DFT results

Compound; Symmetry; Case; Method; Remark; Result
Cu-Sn compound CuSn2; Pnma; (001) surface plane, 11.7 Å slab; HSE06; doubtful; density of states within about 0.2 eV of the Fermi level 0.429 states/eV per atom
Zr3NiSi3; C2/m; Ge substituting for Si (next to 1 Ni, 1 Si and 7 Zr), 8.33% Ge; HSE06; -; density of states within about 0.4 eV of the Fermi level 0.349 states/eV per atom